DFT results

Task: estimate the r2SCAN+U result for NiF2 (space group Pbcn, No. 60).
Answer: hole effective mass along the c axis 4.8 mₑ, effective hole mass parallel to a 6.4 mₑ and b-axis hole effective mass 6.7 mₑ

Task: estimate the r2SCAN+rVV10 result for Rb2Te2 (space group Pbam, No. 55).
Answer: hole effective mass along the c axis 0.34 mₑ, b-axis hole effective mass 1.2 mₑ and effective hole mass parallel to a 1.5 mₑ

Task: estimate the r2SCAN+U result for MnPo2O6 (space group P2_1/c, No. 14).
Answer: hole effective mass at 10° from the normal to the bc plane 1.6 mₑ, b-axis hole effective mass 2.8 mₑ and hole effective mass at 10° from the c axis 6.9 mₑ

Task: estimate the r2SCAN+rVV10 result for C6H7BrClN (space group P-1, No. 2).
Answer: hole effective mass at 24° from [111] 1.6 mₑ, hole effective mass at 34° from [10−1] 3.6 mₑ and m_h* (23° from b) 9.3 mₑ

Q: What does r2SCAN give for Ba2CeBe2P4 (space group C2/m)?
A: The hole effective mass at 5° from the c axis is 0.85 mₑ, the b-axis hole effective mass is 0.91 mₑ and the hole effective mass at 5° from the normal to the bc plane is 1.6 mₑ.

Q: What does r2SCAN+rVV10 give for LiAg2IrF8 (space group P2/m)?
A: The b-axis hole effective mass is 7.6 mₑ, the hole effective mass at 8° from [101] is 15 mₑ and the hole effective mass at 11° from [10−1] is 29 mₑ.

Q: What does r2SCAN+U give for Ba2InMoO6 (space group I4/mmm, No. 139)?
A: The effective hole mass parallel to the ab plane is 5.6 mₑ and the hole effective mass along the c axis is 4.8 mₑ.

Task: estimate the r2SCAN result for Sr2Cr2OSe2F2 (space group I4/mmm, No. 139).
Answer: effective hole mass parallel to the ab plane 0.83 mₑ

Task: estimate the r2SCAN+U result for FeAl(BO3)2 (space group R-3, No. 148).
Answer: effective hole mass parallel to the ab plane 3.7 mₑ and hole effective mass along the c axis 7.2 mₑ

Task: estimate the r2SCAN+rVV10 result for HgZnTe2 (space group Pmn2_1, No. 31).
Answer: effective hole mass parallel to a 0.14 mₑ, b-axis hole effective mass 1.1 mₑ and hole effective mass along the c axis 1.1 mₑ

Task: estimate the r2SCAN+rVV10 result for RbHBrF (space group Cm, No. 8).
Answer: hole effective mass at 10° from the c axis 1.9 mₑ, hole effective mass at 10° from the normal to the bc plane 7.7 mₑ and b-axis hole effective mass 9.5 mₑ

Q: What does r2SCAN give for PbGaO(BO3) (space group Pnma)?
A: The hole effective mass along the c axis is 1.1 mₑ, the b-axis hole effective mass is 4.0 mₑ and the effective hole mass parallel to a is 4.4 mₑ.

Q: What does r2SCAN+rVV10 give for Tl2InGaBr6 (space group R-3)?
A: The effective hole mass parallel to the ab plane is 0.96 mₑ and the hole effective mass along the c axis is 1.3 mₑ.

Q: What does r2SCAN+rVV10 give for SrGeSe2 (space group Pmc2_1, No. 26)?
A: The effective hole mass parallel to a is 0.34 mₑ, the hole effective mass along the c axis is 0.84 mₑ and the b-axis hole effective mass is 0.88 mₑ.

Task: estimate the r2SCAN+rVV10 result for C16H18Cl2N4 (space group P-1, No. 2).
Answer: hole effective mass at 9° from the normal to the bc plane 9.1 mₑ and m_h* (9° from b) 12 mₑ

Task: estimate the r2SCAN+rVV10 result for Pt2TeSe3 (space group C2/m, No. 12).
Answer: effective mass of holes at 18° to the a-axis 0.48 mₑ, m_h at 18° to the (001) plane normal 1.3 mₑ and b-axis hole effective mass 1.4 mₑ

Task: estimate the r2SCAN+U+rVV10 result for KMgVCl6 (space group C2/c, No. 15).
Answer: b-axis hole effective mass 6.9 mₑ, hole effective mass at 5° from [101] 18 mₑ and effective mass of holes at 20° to the a-axis 26 mₑ

Task: estimate the r2SCAN result for Li2ScIO6 (space group R3).
Answer: effective hole mass parallel to the ab plane 6.1 mₑ and hole effective mass along the c axis 3.4 mₑ

Q: What does r2SCAN+rVV10 give for C5H9LuN2O8 (space group C222_1, No. 20)?
A: The hole effective mass along the c axis is 2.6 mₑ, the b-axis hole effective mass is 13 mₑ and the effective hole mass parallel to a is 18 mₑ.

Task: estimate the r2SCAN result for Y2AgCuO4 (space group P-6m2).
Answer: effective hole mass parallel to the ab plane 2.3 mₑ

Task: estimate the r2SCAN result for WO3 (space group P2_12_12_1, No. 19).
Answer: b-axis hole effective mass 1.9 mₑ, effective hole mass parallel to a 2.2 mₑ and hole effective mass along the c axis 36 mₑ

Q: What does r2SCAN+rVV10 give for FrZnCmTe3 (space group Cmcm, No. 63)?
A: The effective hole mass parallel to a is 0.23 mₑ, the hole effective mass along the c axis is 2.5 mₑ and the b-axis hole effective mass is 3.3 mₑ.

Task: estimate the r2SCAN result for Cm4Zr3TiO14 (space group R-3m, No. 166).
Answer: effective hole mass parallel to the ab plane 2.9 mₑ and hole effective mass along the c axis 10 mₑ

Q: What does r2SCAN+rVV10 give for NH4F·NH3 (space group Pca2_1, No. 29)?
A: The effective hole mass parallel to a is 7.4 mₑ, the hole effective mass along the c axis is 22 mₑ and the b-axis hole effective mass is 26 mₑ.